| formula | system | method | remark | harmonic frequency [1/cm] | harmonic vibrational frequency with ¹⁸O substituted for ¹⁶O at an O site 0.98 Å from the defect H atom [1/cm] |
|---|---|---|---|---|---|
| rutile germanium oxide | H–Al defect pair (H_i–Al_Ge), charge 0, C1 symmetry, local vibrational mode: the 3rd highest of 4, a bend or wag of H across its bond to O | DFT-r2SCAN | may lie within the host's longitudinal optical band | 888 | 884 |